Calculated properties

DD-PBE0 on HSE06 geometries run on wurtzite GaN in P63mc, Li on Ga's site next to Sn on Ga's site, charge 0, spin 1/2, about C1 symmetry, nucleus: Ga with 4 N at 1.92 to 1.95 Å, 1.95 Å from the atom with the most spin finished: quadrupole coupling eQVzz/h of ⁶⁹Ga = 14.0 MHz, net spin on the atom (in its Voronoi cell) = -0.004 electrons
DD-PBE0 on HSE06 geometries run on beta-Ga2O3, W_{Ga}, charge 0, spin 3/2, on the Ga site with 6 O at a mean 2.00 Å, about Cs symmetry, nucleus: Ga with 4 O at 1.83 to 1.87 Å, 3.43 Å from the atom with the most spin, mean of 2 alike finished: quadrupole coupling eQVzz/h of ⁶⁹Ga = 15.3 MHz, net spin on the atom (in its Voronoi cell) = 0.003 electrons